{"compound": "fragmentation of the cyclic adsorbate CH(SiH3)CHCHCHCH into Cp and SiH3 adspecies on the silicon-terminated (112) facet of tetragonal MoSi2", "method": "harmonic transition-state theory on r²SCAN+rVV10//rev-vdW-DF2", "remark": "the same calculation in rev-vdW-DF2 missed its lab check on barriers; a much lower path may exist", "log10 of the forward rate constant in s⁻¹ (200 °C)": -2.7, "log10 of the forward rate constant in s⁻¹ (300 °C)": 0.2, "log10 of the forward rate constant in s⁻¹ (400 °C)": 2.2, "log10 of the reaction probability per collision from the gas (300 °C)": -3.0}
{"compound": "fifth intermediate in the aqueous cleavage of the Si-N bond of Si(NH2)2F-NHSiH3 (a cluster model of silicon nitride) by NH2OH (by its O)", "system": "3 further explicit waters, etchant at 1 mol/L, associative path; at this point: adduct", "method": "B3LYP-D4/C-PCM", "Si-N distance (bond to the leaving group) [Å]": 1.787}
{"compound": "reaction cyclo[CH(SiH)CHCHCHCH]* → cyclo[CH(Si)CHCHCHCH]* + H* on Si-terminated ZrSi2(021) (axes c < a < b)", "method": "RPBE//rev-vdW-DF2", "remark": "not checked against measurements", "reaction energy (each species adsorbed separately) [eV]": -0.76}
{"compound": "one Cl atom filling a single Sc vacancy 0.2 Å beneath the Al/Sc-terminated (111) facet of Al3Sc", "system": "Cl relaxes off the site", "method": "r²SCAN+rVV10 on rescaled rev-vdW-DF2 geometries", "remark": "the same calculation in rev-vdW-DF2 missed its lab check on pure metals", "substitution energy (Cl taken from gaseous HCl minus ½ H2, Sc returned to solid Sc) [eV]": 0.85, "segregation energy (from the like site 4.9 Å deep, negative if this site is favored) [eV]": -3.81}
{"compound": "Mo", "space_group": "Im-3m", "system": "W migration by the vacancy mechanism, on Mo's site, paired with a vacancy of Mo", "method": "DFT-r2SCAN", "remark": "not checked against measurements", "migration barrier (in all three dimensions) [eV]": 1.64, "top of the highest hop in which the guest moves (above the lowest guest-vacancy pair) [eV]": 1.64, "solute-vacancy binding energy (positive if they attract) [eV]": 0.00}
{"compound": "Rh_2 cluster on monolayer WS2", "system": "lowest flat-lying form", "method": "r²SCAN+rVV10", "shortest Rh-Rh distance within the cluster [Å]": 2.88, "shortest distance to a surface S atom [Å]": 2.18, "net Bader charge on the cluster [e]": 0.34, "net Hirshfeld spin moment on the cluster [μB]": 1.4, "adhesion energy against the free cluster frozen in this shape (positive if bound) [eV]": 4.43}
{"compound": "bare Co(0001) vs. a-SiO2 (4.1 OH/nm²)", "system": "initial uptake of bis(cyclopentadienyl)cobalt after the inhibitor bis(dimethylamino)dimethylsilane (100 Pa; a full layer wherever it stays), precursor at 10 Pa", "method": "transition-state theory on r²SCAN+rVV10 (no better than guessing on published processes)", "remark": "this method missed its lab check on sticking probabilities; first steps on ideal surfaces, not a film's selectivity; one patch of a glass that a learned potential made; the slab has a lower form; this approach missed its lab check on selectivity; uptake on Co(0001) may be too high; uptake on SiO2 may be too high", "log10 of the uptake rate on Co(0001) over that on SiO2 (150 °C)": 27.2, "log10 of the uptake rate on Co(0001) over that on SiO2 (250 °C)": 23.0, "log10 of the uptake rate on Co(0001) over that on SiO2 (350 °C)": 20.1}
{"compound": "the gas-phase reaction Si(NHEt)(OMe)3 → Si(NH2)(OMe)3 + C2H4", "method": "PBE0-D3(BJ)", "remark": "not checked against measurements", "activation enthalpy at 298 K (one step) [kJ/mol]": 290.8, "activation entropy at 298 K and 1 bar (one step) [J/(mol K)]": -9}
{"compound": "amorphous SiO2 with 4.1 OH per nm²", "system": "C6H6 adsorbed, 1.45 nm² cell", "method": "optB88-vdW//r²SCAN+rVV10", "remark": "not checked against measurements; one patch of a glass that a learned potential made; the slab has a lower form", "molecular adsorption energy (negative if bound) [eV]": -0.84}
{"compound": "oxygen vacancy with 2 incorporated hydrogen atoms near the interface of amorphous SiO2 on amorphous InGaZnO4", "system": "5.6 Å into the amorphous SiO2 from interface 1", "method": "DFT-HSE06", "remark": "one site in one model", "net spin moment (charge state +1) [μB]": 1, "largest Hirshfeld spin of one atom, on H (charge state +1) [μB]": 0.86}
{"compound": "interstitial oxygen in amorphous indium gallium zinc oxide (In:Ga:Zn = 3:2:1)", "system": "at a site where it rests at charge 0 as a peroxide ion, with O bonded to Ga at 1.94 Å, Ga at 2.00 Å, and O bonded to Zn at 1.97 Å, Zn at 2.35 Å", "method": "HSE06 (relaxed in HSE06)", "remark": "a learned potential made the glass; not checked against measurements, and a related check on crystals missed; one site in one model", "transition level below conduction band (0/-1) [eV]": 0.71, "transition level below conduction band (-1/-2) [eV]": 1.06, "transition level above valence band (0/-2) [eV]": 1.72, "transition level above valence band (0/-1) [eV]": 1.89, "transition level above valence band (-1/-2) [eV]": 1.55}
{"compound": "the aqueous cleavage of the Ge-Ge bond of Ge(GeH3)(OH)2-GeH3 (a cluster model of germanium) by H2F3⁻", "system": "3 further explicit waters, etchant at 1 mol/L, associative path", "method": "ωB97M-V/C-PCM//B3LYP-D4", "remark": "this method missed its lab check; ωB97M-V's barriers for Ge and SiGe are far above those from measured etch rates", "Gibbs energy barrier at 25 °C (largest rise from the reactants or any minimum reached first) [kJ/mol]": 117.7, "log10 of the Eyring rate per bond in s⁻¹ (25 °C, 1 mol/L of etchant)": -7.8}